formula, space group, system, method, remark, result
monoclinic YCu2O4, C2/c, "Cl-on-O substitution, 1 in every 16 substituted", PBEsol+DMFT, -, highest long-lived on-site d-electron moment in the paramagnetic (PM) phase 0.683 μB; instantaneous d-shell moment (maximum over sites) 0.904 μB
orthorhombic FeB4, Pnnm, -, PBEsol+DMFT, -, highest long-lived on-site d-electron moment in the paramagnetic (PM) phase 0.174 μB; instantaneous d-shell moment (maximum over sites) 1.597 μB; quasiparticle mass enhancement factor m*/mb 1.179
(110) tetragonal Co4Pt3Pd2Ni surface, P4/mmm, 3.8 Å thick, PBEsol+DMFT, -, highest long-lived on-site d-electron moment in the paramagnetic (PM) phase 1.745 μB; instantaneous d-shell moment (maximum over sites) 1.957 μB; quasiparticle mass enhancement factor m*/mb 4.154
CaFeC, -, "(100)-oriented film, roughly 12 angstroms thick, using the ordered phase's crystallographic axes, outermost calcium atoms replaced by strontium", PBEsol+DMFT, -, highest long-lived on-site d-electron moment in the paramagnetic (PM) phase 0.256 μB; instantaneous d-shell moment (maximum over sites) 1.754 μB; quasiparticle mass enhancement factor m*/mb 1.186
hexagonal Ni2Si, P-62m, "In-on-Si substitution (11-fold site), 1 in every 9 substituted", PBEsol+DMFT, -, highest long-lived on-site d-electron moment in the paramagnetic (PM) phase 0.045 μB; instantaneous d-shell moment (maximum over sites) 0.977 μB
Hf6Fe5Ni, C2/m, "Os substituting for Fe (site 2 of 3), 1 in 10", PBEsol+DMFT, -, highest long-lived on-site d-electron moment in the paramagnetic (PM) phase 0.306 μB; instantaneous d-shell moment (maximum over sites) 1.683 μB
tetragonal Fe2B, I4/mcm, -, PBEsol+DMFT, -, highest long-lived on-site d-electron moment in the paramagnetic (PM) phase 0.872 μB; instantaneous d-shell moment (maximum over sites) 1.929 μB
tetragonal NiAl2O4, I41/amd, "C-on-O substitution, 1 in every 16 substituted", PBEsol+DMFT, -, highest long-lived on-site d-electron moment in the paramagnetic (PM) phase 1.930 μB; instantaneous d-shell moment (maximum over sites) 1.952 μB
Ni5AlSe2, -, "neutral Ni-on-Al antisite in a sheet, supercell of 32 atoms", PBEsol+DMFT, -, highest long-lived on-site d-electron moment in the paramagnetic (PM) phase 0.652 μB; instantaneous d-shell moment (maximum over sites) 1.067 μB
(10-10) trigonal Rb2LiCrBr6 surface, P-3m1, 6.3 Å thick, PBEsol+DMFT, -, highest long-lived on-site d-electron moment in the paramagnetic (PM) phase 3.162 μB; instantaneous d-shell moment (maximum over sites) 3.331 μB
L21 Co2FeAl, -, "Ru-on-Co substitution, doped with 25% ruthenium", PBEsol+DMFT, -, highest long-lived on-site d-electron moment in the paramagnetic (PM) phase 2.565 μB; instantaneous d-shell moment (maximum over sites) 2.786 μB
antiperovskite Co3PdN, -, -, PBEsol+DMFT, -, highest long-lived on-site d-electron moment in the paramagnetic (PM) phase 1.085 μB; instantaneous d-shell moment (maximum over sites) 1.701 μB
orthorhombic ScAg2CoF7, Imma, "Ti-on-Sc substitution, 1 in every 4 substituted", PBEsol+DMFT, not the ground state, highest long-lived on-site d-electron moment in the paramagnetic (PM) phase 2.924 μB; instantaneous d-shell moment (maximum over sites) 2.937 μB
trigonal W3Mo3Cr2N8, P3m1, "C-on-N substitution (site 8 of 8), doped with 12.5% carbon", PBEsol+DMFT, "doubtful: differences from other cells or methods may come from unequal k-meshes, smearings or other settings", highest long-lived on-site d-electron moment in the paramagnetic (PM) phase 0.693 μB; instantaneous d-shell moment (maximum over sites) 2.021 μB
(001) tetragonal Zr4TiC5 surface, I4/mmm, 11.5 Å thick, PBEsol+DMFT, -, highest long-lived on-site d-electron moment in the paramagnetic (PM) phase 0.000 μB; instantaneous d-shell moment (maximum over sites) 1.481 μB; quasiparticle mass enhancement factor m*/mb 1.013
MnCu2Ga, P4/mmm, -, PBEsol+DMFT, -, highest long-lived on-site d-electron moment in the paramagnetic (PM) phase 3.040 μB; instantaneous d-shell moment (maximum over sites) 3.287 μB
tetragonal Ba2SrRuO6, I4/m, "P-on-O substitution (6-fold site), 1 in every 24 substituted", PBEsol+DMFT, not the ground state, highest long-lived on-site d-electron moment in the paramagnetic (PM) phase 1.872 μB; instantaneous d-shell moment (maximum over sites) 2.339 μB
W4Mn5Cr3Ge2Si2, Fmm2, -, PBEsol+DMFT, -, highest long-lived on-site d-electron moment in the paramagnetic (PM) phase 0.494 μB; instantaneous d-shell moment (maximum over sites) 1.978 μB; quasiparticle mass enhancement factor m*/mb 1.407
gupeiite (Fe3Si), -, "Ni-on-Si substitution, 1 in every 8 substituted", PBEsol+DMFT, -, highest long-lived on-site d-electron moment in the paramagnetic (PM) phase 2.334 μB; instantaneous d-shell moment (maximum over sites) 2.608 μB
rhombohedral Ni6CoCu2In6, R-3, -, PBEsol+DMFT, -, highest long-lived on-site d-electron moment in the paramagnetic (PM) phase 1.722 μB; instantaneous d-shell moment (maximum over sites) 1.902 μB
(001) monoclinic MnAsSe surface, P21/c, 8.0 Å thick, PBEsol+DMFT, -, highest long-lived on-site d-electron moment in the paramagnetic (PM) phase 2.832 μB; instantaneous d-shell moment (maximum over sites) 3.145 μB
cubic Co21B6Sn2, Fm-3m, -, PBEsol+DMFT, -, highest long-lived on-site d-electron moment in the paramagnetic (PM) phase 0.577 μB; instantaneous d-shell moment (maximum over sites) 1.588 μB
geikielite (MgTiO3), -, -, PBEsol+DMFT, -, highest long-lived on-site d-electron moment in the paramagnetic (PM) phase 0.000 μB; instantaneous d-shell moment (maximum over sites) 1.168 μB
NiAs-type TiSe, P63/mmc, -, PBEsol+DMFT, -, highest long-lived on-site d-electron moment in the paramagnetic (PM) phase 0.254 μB; instantaneous d-shell moment (maximum over sites) 1.667 μB